Simulation summary

Within r²SCAN, K impurity in N$_5$Ta$_4$ [#87] (rich limits from the elemental reference phases or the onset of spontaneous vacancy formation, neglecting secondary compound phases) (remark: not checked against measurements) is found to have an activation energy for interstitial diffusion at equilibrium under Ta-rich conditions, referenced to the most stable site of 5.33 eV and an activation energy for interstitial diffusion at equilibrium under N-rich conditions, referenced to the most stable site of 6.37 eV. Within optB86b-vdW on r2SCAN geometries, Cd impurity in nickel disilicide (NiSi$_2$) [#225] (rich limits from the elemental reference phases or the onset of spontaneous vacancy formation, neglecting secondary compound phases) (remark: not checked against measurements) is found to have an activation energy for interstitial diffusion at equilibrium under Ni-rich conditions, referenced to the most stable site of 5.93 eV and an activation energy for interstitial diffusion at equilibrium under Si-rich conditions, referenced to the most stable site of 5.44 eV.